Computed values

Formula, Symmetry, System, Theory, Calculated band gap [eV]
Bi3Sb2Se, "P-3m1, #164", on the lattice of Bi3Sb2Te, HSEsol, 0.00
RbScS2O8, "P-3m1, #164", -, TASK, 5.51
CsLi2VO4, "I-42m, #121", -, LDA+U, 3.53
SnPt3S8, "P-3m1, #164", -, HSE06+D3(BJ), 0.85